First-principles data

[r²SCAN] AgNi2IO6 in #146, -1% biaxial strain in the (0001) plane (remark: not the ground state): net moment = 0.40 μB per atom
[HSE06] KTiTe2 in #160: net moment = 0.25 μB per atom
[HSE06] InFeB2O6 in #148, spins 120° spiral: net moment = 0.00 μB per atom
[r²SCAN] K2Ag2TiS4 in C2: net moment = 0.02 μB per atom